At the PET-OMat-S (machine-learned potential) level, the (10-10) facet of Al3 As2 Ga3 P1 Sb3 (space group #157) (thickness t = 6.3 Å) shows a surface energy γ of 0.49 J m⁻².